bare (111)-oriented palladium surface, surface Pd atom (bonded to 9 Pd, and to Mo of the adsorbate; level with the adsorbate-free surface's top heavy atom) beside the adsorbed product of the step MoO2Cl2 → MoO2Cl* + Cl*, adsorbed at a surface density of 0.95 × 10¹⁴ per cm² by r²SCAN+rVV10 (remark: the product may have lower forms) -> minimum Pd–Pd bond length 2.71 Å, d_max(Pd–Pd) 2.84 Å, d(Pd–Mo_ads) 2.46 Å